{"formula": "a free-standing (101) film of 6 cation layers cut from anatase (I41/amd) TiO2", "case": "2×1 cell, bare, doped with 1 N for O and 1 F for O per 39 Å² cell, dopants in the middle layers", "xc": "r2SCAN+rVV10", "remark": "not checked against measurements", "shortest fluorine–nitrogen distance [Å]": 3.77, "mean bond-vector change far from the dopant atoms [Å]": 0.01}
{"formula": "rock salt AlN with In on 8.33% of the cation sites and Gd on 8.33% of the cation sites", "case": "stress-free, one quasi-random Al40In4Gd4N48 cell", "xc": "DFT-LDA", "remark": "the same calculation in HSE06 missed its lab check; 4f levels left out", "computed E_g (counting any defect levels) [eV]": 2.58}
{"formula": "β-Ga₂O₃ (space group C2/m) doped with 6.3×10²⁰ cm⁻³ V substituting for 1.67% of the Ga", "case": "neutral impurity under periodic boundary conditions, site surrounded by 6 O, cell held at the undoped r2SCAN lattice, without spin-orbit coupling", "xc": "LAK on r2SCAN geometries", "remark": "not checked against measurements", "computed centroid of the lowest majority-spin V-d-derived gap state relative to E_VBM [eV]": 1.95, "computed bottom of the lowest majority-spin V d level in the gap (above the valence band edge) [eV]": 1.95, "computed top of the lowest in-gap V d level in the majority-spin channel, above the VBM [eV]": 1.95, "occupancy of the lowest-energy majority-spin V d level within the gap [%]": 100, "share on V of the lowest majority-spin V d level in the gap [%]": 87}
{"formula": "Si-H bond oxidation by H₂O₂ together with HCl in water, with the SiH₂(SiH₃)-H cluster representing silicon", "case": "+3 explicit H2O, [preassociated etchant] = 1 M, one-step oxidation", "xc": "ωB97M-V/SMD//B3LYP-D4", "remark": "this method missed its lab check; probably too high, as this functional overestimates saddles with a long O-O bond", "gas-phase electronic energy term in the Gibbs free energy barrier ΔG‡ at 25 °C [kJ/mol]": 71.4, "continuum solvation correction ΔΔG_solv to the free-energy barrier at 25 °C [kJ/mol]": 35.1, "ΔZPE‡ at 25 °C [kJ/mol]": -6.6, "thermal enthalpy part of the Gibbs energy barrier at 25 °C [kJ/mol]": 2.7, "entropy correction (-TΔS) to the Gibbs activation energy at 25 °C [kJ/mol]": 42.4}
{"formula": "WC", "sg": "P-6m2", "case": "Ti migration by the vacancy mechanism, on W's site, paired with a vacancy of W, rich limits set by the pure elements or spontaneous vacancies, ignoring other compounds", "xc": "RPBE on r2SCAN geometries", "remark": "the same calculation in r2SCAN missed its lab check; may not be converged with the cell's size; diffusion in real samples may be far faster", "W-rich activation energy for diffusion via equilibrium vacancies [eV]": 9.43, "C-rich activation energy for diffusion via equilibrium vacancies [eV]": 9.03}
{"formula": "monoclinic hafnium dioxide", "case": "nearest-neighbor Y_Hf–Hᵢ pair, charge +1, spin 1/2, about C1 symmetry, nucleus: Hf with 7 O at 2.06 to 2.19 Å, 2.17 Å from the atom with the most spin", "xc": "DD-PBE0 on HSE06 geometries", "remark": "the isotropic part lacks core polarization", "A_iso(¹⁷⁷Hf) [MHz]": -16.4, "axial part (A∥ − A_iso)/2 of the ¹⁷⁷Hf hyperfine tensor [MHz]": -0.63}
{"formula": "interstitially incorporated Ti in amorphous Ta₄₀W₃₅Si₂₅", "case": "atom relaxed after insertion at the largest voids, unweighted mean over sites", "xc": "RPBE on r2SCAN geometries", "remark": "the same calculation in r2SCAN missed its lab check; a learned potential made the glass; other atoms move most in some hops; the glass settled further at some sites; single hops understate the barrier to diffusion", "smallest single-jump activation barrier [eV]": 1.09, "transition-state solution energy for the easiest hop, relative to bulk titanium [eV]": 1.80}
{"formula": "OCHC(C)CHO adsorbed on Ir(100)", "xc": "rev-vdW-DF2", "sum of net atomic Bader charges over the adsorbate [e]": -0.82, "work function shift on adsorption at 1 adsorbate per 1.19 nm² [eV]": -0.92, "ω_max of the adsorbate (harmonic) [cm-1]": 3017}
{"formula": "gas-phase dissociative ionization e⁻ + Co(CO)(NO)(NMe3) → Co(CO)(NO)⁺ + NMe3 + 2 e⁻", "xc": "B2GP-PLYP-D3(BJ)//ωB97X-D3(BJ)", "remark": "not checked against measurements", "minimum energy thermochemically required for the reaction at 0 K [eV]": 8.01}
{"formula": "interstitial Ru inside the layer in free-standing monolayer 2H-WSe2", "xc": "rev-vdW-DF2", "remark": "the same atoms are lower as another defect; not checked against measurements", "binding energy of the free neutral atom to the sheet (positive if bound) [eV]": 2.54}
{"formula": "rock salt ZnO with Na on 25% of the cation sites and Al on 25% of the cation sites", "case": "stress-free, one quasi-random Zn24Na12Al12O48 cell", "xc": "DFT (PBEsol)", "remark": "not checked against measurements", "cell parameter a [Å]": 4.267}
{"formula": "adsorbate-free NiAl(110)", "case": "ordered monolayer of the alcohol C18H38O (R-OH → RO* + ½ H2, R = octadecyl), Γ = 3.46 molecules nm⁻², 2/cell", "xc": "r2SCAN+rVV10 on rev-vdW-DF2 geometries", "remark": "this kind of calculation missed its lab check; such changes were mostly too negative", "change in work function after coating (Δφ) [eV]": -1.87}